Simulation summary

| Crystal | System | Functional | Remark | Core-level Ga 2p3/2 binding energy (from the vacuum level of the adsorbate-free surface, calibrated to one measured line) [eV] |
|---|---|---|---|---|
| bare β-Ga2O3(010) | surface Ga atom (bonded to 4 O; 0.7 Å below the adsorbate-free surface's top heavy atom) beside reacted H2S (split into SH (on Ga) and H (on O)), coverage 0.73 per nm² | PBEsol ΔSCF on r²SCAN+rVV10 geometries | its lab check passed, but had no case like this; the surface is metastable, as it has a lower form; its calibration, in a metal, may not carry over; other products may be lower | 1123.84 |